First-principles data

Q: What does DFT (PBE) give for the neutral Vac_Y defect in a sheet of Y₂Te₂S (35-atom cell, from the pure elements)?
A: The defect formation enthalpy ΔH_f is 4.6 eV.

Task: estimate the PBE+D3(BJ) result for a neutral Se-on-W antisite (next to 6 S) in W2S3Se [P3m1] (24-atom cell, from the pure elements).
Answer: defect formation enthalpy ΔH_f 5.9 eV

Q: What does PBE+D3(BJ) give for the neutral Vac_S defect in AgBiS₂ [R3̄m, No. 166] (28-atom cell, from the pure elements) (remark: doubtful: it includes the strain energy of another functional's geometry)?
A: The defect formation enthalpy ΔH_f is 2.0 eV.

Q: What does r2SCAN meta-GGA give for a neutral Ga vacancy in Ga4SbAs3 [P-43m] (32-atom cell, from the pure elements) (remark: doubtful: it includes the strain energy of another functional's geometry)?
A: The defect formation enthalpy ΔH_f is 3.5 eV.

Q: What does PET-MAD-S 1.6 (machine-learned potential) give for the neutral S_Mo defect (site 1 of 2) in SnMoS₂Se₂ [P3m1, No. 156] (36-atom cell, from the pure elements) (remark: doubtful: it includes the strain energy of another functional's geometry)?
A: The defect formation enthalpy ΔH_f is 5.1 eV.

Task: estimate the DFT (PBE) result for the neutral Hᵢ defect in w-BN (under +2.4% of biaxial strain in the (0001) plane, 48-atom cell, B-rich).
Answer: defect formation enthalpy ΔH_f 4.4 eV

Q: What does MACE-MPA-0 (machine-learned potential) give for the neutral Vac_Si defect in ordered Ge₀.₇₅Si₀.₂₅ [P6̄m2, No. 187] (32-atom cell, Si-rich)?
A: The defect formation enthalpy ΔH_f is 1.9 eV.

Task: estimate the PET-OMAD-S (machine-learned potential) result for the neutral Brᵢ defect in rhombohedral perovskite CsGeBr₃ (35-atom cell, from the pure elements).
Answer: defect formation enthalpy ΔH_f -0.2 eV